Computed values

At the rVV10 level, an atomically thin sheet of Ag2CdP2S6 (C2/c, No. 15) (2 layers) shows an electron affinity of 4.6 eV.
At the LDA level, Hg2Al3GaSe4 (Cm) shows an orientationally averaged effective hole mass (harmonic average) of 0.411 m_0 and an energy of mixing ΔE_mix (reference states: HgGa2Se2 and HgAl2Se2, both in space group C2/m) of -7.539 meV per atom.
According to r2SCAN, Sc2Se3 (C2/m) has an a-axis length of 6.678 Å, a b-axis lattice constant of 11.56 Å and a c of 6.674 Å.
According to PBE0, As substituting for Se (site 2 of 2) in Se2S (P21) (1 in 24) has a calculated electronic gap between occupied and empty levels of 1.934 eV, a net spin magnetization integrated over the cell of 1 Bohr magnetons and a maximum site-projected spin moment of 0.355 Bohr magnetons.
At the r2SCAN+rVV10 level, BaCo2F6 (P-31m, No. 162) shows a maximum site-projected spin moment of 2.696 Bohr magnetons.
At the PET-OMAD-S (machine-learned potential) level, Mg2HfZn3 (P4/mmm, No. 123) shows a lowest zone-centre optic mode frequency (negative when imaginary) of 85.78 1/cm.
According to r2SCAN+D3(BJ), Pd7PtGe4Si4 (Cm, No. 8) (close pair) has a near-Fermi-level density of states (DOS, window half-width ≈ 0.4 eV) of 0.248 states/eV per atom.
According to r2SCAN+rVV10, the (10-11) surface of Co3Cu2 (R-3m) (4.3 Å film) has a calculated E_g of 0.0 eV.
According to SevenNet-0 (machine-learned potential), Ca4Mg4Si3Ge (I4mm, No. 107) has a bulk modulus B of 54 GPa.
At the SCAN level, Sr4SnS5 (I4/m, No. 87) shows a strong-absorption edge at α = 10 × 10⁴ cm⁻¹ of 1.799 eV, an index of refraction n for 193 nm light of 1.866 and an extinction coefficient at 193 nm of 1.206.
According to optB88-vdW, a (100) film of AuGeTe4 (about 10 Å thick (on the ordered crystal's own axes)) has an electron work function of 4.9 eV.
At the SOGGA level, a neutral Ru-on-Al antisite in RuPt2NiAl4 (I4/mmm) (32-atom cell) shows a near-Fermi-level density of states (DOS, window half-width ≈ 0.4 eV) of 0.388 states/eV per atom.